Task: estimate the rMS-RPBEl result for the Sr-La-Cu-Ag compound SrLa₂Cu₃Ag₃ (#189) (remark: doubtful: it includes the strain energy of another functional's geometry).
Answer: mixing energy relative to SrLa₂Cu₆ and SrLa₂Ag₆ in the P6/mmm structure 18.08 meV/atom